First-principles data

Within r²SCAN, the (110) surface of FeSb2 (iron diantimonide) (Pnnm, #58) is found to have a WF of 4.60 eV. a (11-20)-oriented FeMnMo6V2 surface (R3m, #160) was studied in r²SCAN, where its WF equals 4.58 eV. Within r²SCAN, the (111) surface of ScGa2Ge (P4/mmm) is found to have a WF of 4.11 eV. Within r²SCAN, a (0001)-oriented B4CScTi2 surface (P6_3/mmc, #194) is found to have a WF of 3.28 eV. a (10-12)-oriented CSi3Ti5 surface (P6_3/mcm, #193) was studied in r²SCAN, where its WF equals 4.05 eV. Within r²SCAN, the (103) surface of NdNi2Sb2 (I4/mmm) (no spin) is found to have a WF of 3.99 eV. Within r²SCAN, a (100)-oriented Al2Ca3Cu2NdO10 surface (P2_1, #4) is found to have a WF of 5.41 eV. a (101)-oriented CaCu2Ga surface (Pnma, #62) was studied in r²SCAN, where its WF equals 2.79 eV. a (110)-oriented BaOs2Si2 surface (Fddd, #70) was studied in r²SCAN, where its WF equals 3.90 eV. Within GGA-PBEsol, a (101)-oriented CuHfSi surface (Pnma, #62) is found to have a WF of 4.61 eV. a (01-12)-oriented GaO2Pd surface (R-3m, #166) was studied in r²SCAN, where its WF equals 5.06 eV. Within r²SCAN, a (001)-oriented GeLi surface (P2/m, #10) is found to have a WF of 4.05 eV. Within r²SCAN, a (331)-oriented L21 AsCo2Mn surface is found to have a WF of 4.46 eV. Within r²SCAN, a (211)-oriented FeB-type manganese monoboride surface is found to have a WF of 4.54 eV. a (110)-oriented tetragonal germanium phosphide surface was studied in r²SCAN, where its WF equals 4.48 eV. Within r²SCAN, a (11-28)-oriented AlGaY surface (P6_3/mmc, #194) is found to have a WF of 3.63 eV.